First-principles data

We ran GGA-PBEsol on BaZn2P2 in P-3m1 and found that its frequency of the lowest Γ-point optical mode (negative values denote imaginary frequencies) is 72.48 cm⁻¹. When ordered PtCd0.5Zn0.5 in P4/mmm, #123 is calculated with r²SCAN, the frequency of the lowest Γ-point optical mode (negative values denote imaginary frequencies) is 73.03 cm⁻¹. We ran MACE-MPA-0 (machine-learned potential) on Ag in R-3m, #166 and found that its frequency of the lowest Γ-point optical mode (negative values denote imaginary frequencies) is 54.64 cm⁻¹. When Mg2SiO4 in P-3m1, #164 (+3% isotropic strain within the (10-10) plane) is calculated with PET-OMat-S+D3(BJ) (machine-learned potential), the frequency of the lowest Γ-point optical mode (negative values denote imaginary frequencies) is 135.7 cm⁻¹. We ran SevenNet-l3i5 (machine-learned potential) on CuAu-type BiNa and found that its frequency of the lowest Γ-point optical mode (negative values denote imaginary frequencies) is 76.40 cm⁻¹. We ran PET-MAD-S 1.6 (machine-learned potential) on Al7PAs6 in R3, #146 and found that its frequency of the lowest Γ-point optical mode (negative values denote imaginary frequencies) is 104.7 cm⁻¹. When LaLi4Rb in P6/mmm, #191 (-1% [0001] uniaxial strain) is calculated with MACE-MPA-0 (machine-learned potential) (remark: doubtful: it relaxed to a cell whose proportions differ from the given one's by over 8%), the frequency of the lowest Γ-point optical mode (negative values denote imaginary frequencies) is 23.75 cm⁻¹. We ran GGA-PBEsol on CoFe3 in P4/mmm and found that its frequency of the lowest Γ-point optical mode (negative values denote imaginary frequencies) is 207.3 cm⁻¹. When a 2D sheet of GeSe (uniaxial strain εxx = +0.75%, x ∥ shortest lattice vector) is calculated with LDA, the frequency of the lowest Γ-point optical mode (negative values denote imaginary frequencies) is 73.48 cm⁻¹. We ran PET-OMAD-S (machine-learned potential) on a 2D sheet of C (uniaxially strained in-plane by +4.8%, normal to a shortest lattice vector) and found that its frequency of the lowest Γ-point optical mode (negative values denote imaginary frequencies) is 885.0 cm⁻¹. We ran GGA-PBE on wurtzite InSb and found that its frequency of the lowest Γ-point optical mode (negative values denote imaginary frequencies) is 29.94 cm⁻¹. We ran PET-OMat-S (machine-learned potential) on w-BN in P63mc (-0.75% biaxial strain in the (0001) plane) and found that its frequency of the lowest Γ-point optical mode (negative values denote imaginary frequencies) is 461.6 cm⁻¹. When In2SSe2 in P-3m1, #164 is calculated with PBE+D3(BJ), the frequency of the lowest Γ-point optical mode (negative values denote imaginary frequencies) is -115.6 cm⁻¹. We ran SevenNet-0 (machine-learned potential) on LaCa2GeP in P4mm, #99 (remark: doubtful: it relaxed to a cell whose proportions differ from the given one's by over 8%) and found that its frequency of the lowest Γ-point optical mode (negative values denote imaginary frequencies) is 32.22 cm⁻¹. We ran GGA-PBE on Al2B3N4P in Imm2 (+2.25% shear strain between [001] and [100]) and found that its frequency of the lowest Γ-point optical mode (negative values denote imaginary frequencies) is 209.2 cm⁻¹. We ran RPBE on HfNbCl6 in Fm-3m and found that its frequency of the lowest Γ-point optical mode (negative values denote imaginary frequencies) is -44.93 cm⁻¹.